When a surface Co atom (bonded to 9 Co, and to Cl and Mo of the adsorbate; 0.1 Å above the adsorbate-free surface's top heavy atom) beside the adsorbed product of the step MoCl4* → MoCl3* + Cl* (earlier: MoCl5 dissociates at its bond to Cl) on pristine Co(0001) (coverage 1.19 per nm²) is calculated with RPBE ΔSCF on r2SCAN+rVV10 geometries (remark: its lab check passed, but had no case like this; its calibration, in a metal, may not carry over; the product may have lower forms; about the mean of a spin-split line), the core-level Co 2p3/2 binding energy (from the Fermi level, calibrated to one measured line) is 778.10 eV. We ran PBEsol ΔSCF on r2SCAN+rVV10 geometries on bare CoSi2(111), ending in a Si-Co-Si trilayer (remark: its lab check passed, but had no case like this; its calibration, in a metal, may not carry over) and found that its core-level Co 2p3/2 binding energy (interior line, in the bulk, from the Fermi level, calibrated to one measured line) is 778.59 eV.